Compound; Symmetry; Case; Method; Lowest optical phonon frequency at Γ (imaginary shown as negative) [cm^-1]
MgTi2O4 (magnesium titanium oxide); Fd-3m; +2% uniaxial deformation along [001]; HSE06; -84.84